Calculated properties

When Zn2SnO4 (P4122) doped with 3.1×10^21 cm^-3 Zr on Zn sites (12.5% substitution) (dopants: neutral and periodic, site neighbors: 4 O, lattice: undoped r2SCAN, site symmetry: 1, SOC: off) is calculated with HSE06 on r²SCAN geometries (remark: not checked against measurements; the host is distorted throughout the cell; another form is close in energy, and other methods may prefer it), the mean energy of the Zr d level in the conduction band relative to the VBM is 6.45 eV, the Zr d-band minimum in the conduction band (relative to EV) is 5.19 eV, the high-energy edge of the zirconium d level in the conduction band, measured from the top of the valence band is 7.59 eV, the Zr d-level filling in the conduction band is 0.0 % and the degree of localisation on Zr of the Zr d level in the conduction band is 46 %.
We ran LAK on r²SCAN geometries on In2O3 (Ia-3) with Zr on 1.56% of the In sites (4.8×10²⁰ cm⁻³) (periodic array of neutral dopants, site beside 6 O, at the undoped r2SCAN lattice, site symmetry 2, no spin-orbit coupling) (remark: not checked against measurements; another form is close in energy, and other methods may prefer it) and found that its mean energy of the Zr d level in the conduction band relative to the VBM is 5.28 eV, its Zr d-band minimum in the conduction band (relative to EV) is 4.89 eV, its high-energy edge of the zirconium d level in the conduction band, measured from the top of the valence band is 5.62 eV, its Zr d-level filling in the conduction band is 0.0 % and its degree of localisation on Zr of the Zr d level in the conduction band is 42 %.